According to HSE, LiCuS (R3̄m) has a magnetic moment per atom of 0.00 μB/atom. According to r²SCAN, MgZn(O₂)₂ (P2/m) has a magnetic moment per atom of 0.00 μB/atom. According to r²SCAN, Hf5CN4 (R-3m) has a magnetic moment per atom of 0.00 μB/atom. At the HSE level, α-CaF₂ shows a magnetic moment per atom of 0.00 μB/atom. According to r²SCAN, ScTiGe (I4/mmm) has a magnetic moment per atom of 0.54 μB/atom. According to r²SCAN, Y₂₀Al₁₉B₁₈ (P321) has a magnetic moment per atom of 0.00 μB/atom. According to r²SCAN, CaLa₃Si₂I₄ (Pm) has a magnetic moment per atom of 0.00 μB/atom. At the r²SCAN level, LiTi₂Mo (Fm3̄m) shows a magnetic moment per atom of 0.00 μB/atom. At the r²SCAN+rVV10 level, CsKAu₂ (P6̄m2) shows a magnetic moment per atom of 0.00 μB/atom. At the r²SCAN level, LaAcF6 (Pm-3) shows a magnetic moment per atom of 0.00 μB/atom. At the GGA-PBEsol level, ZrPtP (P6̄m2) shows a magnetic moment per atom of 0.00 μB/atom. At the r²SCAN level, ScZr₃Cd₄ (I4/mmm) (remark: the magnetic order is undecided) shows a magnetic moment per atom of 0.00 μB/atom. According to r²SCAN+rVV10, In₂Pb₄Sn (P1̄) has a magnetic moment per atom of 0.00 μB/atom. At the r²SCAN level, HfCoGe (Pnma) shows a magnetic moment per atom of 0.31 μB/atom. At the HSE level, Zn2Te3O8 (C2/c) shows a magnetic moment per atom of 0.00 μB/atom. According to r²SCAN+rVV10, Cs₂AgGeBr₄Cl₂ (P4/mmm) has a magnetic moment per atom of 0.00 μB/atom. According to r²SCAN, VCrSi₄ (P4/mmm) has a magnetic moment per atom of 0.00 μB/atom. At the r²SCAN level, CsRuHgAs (P4/nmm) shows a magnetic moment per atom of 0.00 μB/atom. According to r²SCAN, LaZnGaO₄ (I4̄) has a magnetic moment per atom of 0.00 μB/atom. According to r²SCAN, orthorhombic Cu₂GeSe₃ (Imm2) has a magnetic moment per atom of 0.00 μB/atom. At the HSE level, SrCuSb (P6₃/mmc) shows a magnetic moment per atom of 0.00 μB/atom. At the r²SCAN level, Mo₂CuBe₃ (R3̄m) shows a magnetic moment per atom of 0.00 μB/atom. At the r²SCAN level, Sn₄SbAsTe₄ (R3̄m) shows a magnetic moment per atom of 0.00 μB/atom. At the r²SCAN level, Ba₂PtIrN₂ (C2/m) (remark: the magnetic order is undecided) shows a magnetic moment per atom of 0.05 μB/atom.